{"compound": "Al3 Ge2 Sc3 Zn1", "space_group": "P-62m", "system": "(10-10) slab, thickness t = 11.7 Å", "method": "HSE06", "work function [eV]": 3.31}
{"compound": "Ni1 Pt2 W1", "space_group": "I4/mmm", "system": "(100) slab, thickness t = 5.7 Å", "method": "HSE06", "calculated VBM–CBM gap [eV]": 0.00}